DFT results

We ran HSE on rhombohedral Ga₂HgSe₂ (No. 166) and found that its E_f is -0.5 eV per atom.
We ran PET-OMat-S (machine-learned potential) on tetragonal CuCd₄ (No. 139) and found that its E_f is 0.0 eV per atom.
We ran HSE on rhombohedral Rh₃Ca₂As (No. 166) and found that its E_f is -0.8 eV per atom.
We ran SevenNet-0 (machine-learned potential) on Sr4CaCdO6 (C2/m) and found that its E_f is -2.5 eV per atom.
When TiGaAl (P-6m2) is calculated with MS1, the E_f is -0.3 eV per atom.
We ran optB86b-vdW on trigonal In₂Mg₂CaBa (No. 164) and found that its E_f is -0.4 eV per atom.
We ran HSE on tetragonal RhTa (No. 123) (remark: doubtful: it includes the strain energy of another functional's geometry) and found that its E_f is -0.6 eV per atom.
We ran PBEsol+D3(BJ) on Mg2AsN3 (Cmc21) (remark: doubtful: it includes the strain energy of another functional's geometry) and found that its E_f is -0.6 eV per atom.
When monoclinic SnSi₄C₃Ge₂ (No. 8) is calculated with HSE, the E_f is 0.3 eV per atom.
We ran r²SCAN on hexagonal Zn₅Y (No. 191) and found that its E_f is -0.3 eV per atom.
We ran r2SCAN+rVV10 on Hf2TiCoV4Ge4 (Amm2) and found that its E_f is -0.4 eV per atom.
We ran DFT-LDA on Hf3Rh6Zn2Ga (Immm) (remark: doubtful: it includes the strain energy of another functional's geometry) and found that its E_f is -0.9 eV per atom.
We ran HSE on orthorhombic W₂SiGe₃ (No. 38) and found that its E_f is 0.0 eV per atom.
We ran r2SCAN+D3(BJ) on trigonal GaB₂N₂P (No. 156) and found that its E_f is -0.2 eV per atom.
We ran r2SCAN+SOC on orthorhombic PbZnAg₂S₂Te₂ (No. 42) (remark: doubtful: it includes the strain energy of another functional's geometry) and found that its E_f is -0.3 eV per atom.
When rhombohedral Ga₃In₂AsP₄ (No. 160) is calculated with r²SCAN, the E_f is -0.4 eV per atom.